Simulation summary

triclinic Si4AsN3O2 [P1, no. 1], P1 order with 42% unlike pairs | DFT-PBEsol | ΔEf -1.33 eV per atom